Task: estimate the DD-PBE0 on HSE06 geometries result for the Ge_Al–La_Al complex in alpha-Al2O3 (charge +2, spin 1/2, about C1 symmetry, nucleus: Ge with 6 O at 1.87 to 1.94 Å, part of the defect, 5.34 Å from the atom with the most spin) (remark: the isotropic part lacks core polarization).
Answer: ⁷³Ge Fermi contact hyperfine interaction 0.13 MHz and anisotropic ⁷³Ge hyperfine coupling constant b (A∥ = a + 2b) -0.02 MHz

Task: estimate the r²SCAN on HSE06 geometries result for the Ge_Zr–Nb_Zr complex in baddeleyite (ZrO2) (charge -2, spin 1/2, about C1 symmetry, nucleus: Ge with 3 O at 1.95 to 2.02 Å, part of the defect, 3.09 Å from the atom with the most spin) (remark: the isotropic part lacks core polarization).
Answer: ⁷³Ge Fermi contact hyperfine interaction 5.62 MHz and anisotropic ⁷³Ge hyperfine coupling constant b (A∥ = a + 2b) -0.25 MHz

Q: What does r²SCAN on HSE06 geometries give for the Ge_La–H_i complex in hexagonal La2O3 [P-3m1] (charge +1, spin 1/2, about Cs symmetry, nucleus: Ge with 4 O at 1.86 to 1.93 Å, part of the defect and with the most spin) (remark: this charge is never the stable one; the isotropic part lacks core polarization)?
A: The ⁷³Ge Fermi contact hyperfine interaction is -565 MHz and the anisotropic ⁷³Ge hyperfine coupling constant b (A∥ = a + 2b) is -12.1 MHz.

Task: estimate the DD-PBE0 on HSE06 geometries result for Au_Si in zinc-blende Si0.5Ge0.5 (an ordered alloy, charge +1, spin 1, about C1 symmetry, nucleus: Ge with 3 Si at 2.39 to 2.40 Å and 1 Au at 2.50 Å, 2.5 Å from the atom with the most spin) (remark: the ground state is unsure; the isotropic part lacks core polarization).
Answer: ⁷³Ge Fermi contact hyperfine interaction -16.2 MHz and anisotropic ⁷³Ge hyperfine coupling constant b (A∥ = a + 2b) -5.98 MHz